| Compound | Space group | System | Theory | Remark | Result |
|---|---|---|---|---|---|
| CuGeLu | #186 | - | HSE | - | volume 18.1 Å³ per atom |
| Co₄Ga₃Hf | #229 | - | RPA@PBEsol | doubtful: it includes the strain energy of another functional's geometry | energy of mixing from CoGa and CoHf in the Pm-3m structure -8.887 meV/atom |
| Hf₃InTi | #44 | under uniaxial strain of +3% in the [100] direction | r²SCAN | - | lattice constant a 3.355 Å; lattice constant b 4.015 Å; lattice constant c 15.75 Å; density 10.93 g/cm³; mean distance to the nearest neighbour 2.990 Å; shortest distance from In to its first shell of neighbours 3.066 Å |
| F₆LiTa | #225 | - | PBE0 | - | computed smallest direct gap 9.158 eV |
| Al₂BInSb₄ | #160 | - | MACE-MPA-0 (machine-learned potential) | - | lowest optical phonon at the zone centre (negative if imaginary) 32.70 cm⁻¹ |
| ZrPdGe | P-6m2 | - | GGA-PBEsol | - | volume 16.8 Å³ per atom |
| Zr2TeSe | Imma | - | HSE06+D3(BJ) | - | density of states within about 0.4 eV of the Fermi level 0.431 states/eV per atom; highest zone-centre vibration of the computed cell 242.9 cm⁻¹; energy of mixing from ZrTe and ZrSe in the P4/nmm structure 45.03 meV/atom |
| AgRhW₂ | #139 | - | HSE | without LO-TO splitting | top optical phonon 234 cm⁻¹ |
| Au₂MgSr | #123 | same cell size and shape as CaMgAu₂ | DFT-LDA | doubtful | mean Fermi velocity 6.735 10⁵ m/s |
| BeCdSSe | #31 | - | r2SCAN+D4 | - | mean electronic relative permittivity 5.625; long-wavelength refractive index (mean over directions) 2.372 |
| IrMnNiV | #47 | under uniaxial strain of -1% in the [100] direction | r²SCAN | doubtful | lowest optical phonon at the zone centre (negative if imaginary) 158.7 cm⁻¹ |
| F₆SnZn | #225 | - | r²SCAN | - | lowest optical phonon at the zone centre (negative if imaginary) -58.34 cm⁻¹; mean electronic relative permittivity 2.069; long-wavelength refractive index (mean over directions) 1.438; birefringence (extraordinary less ordinary index) 0.000 |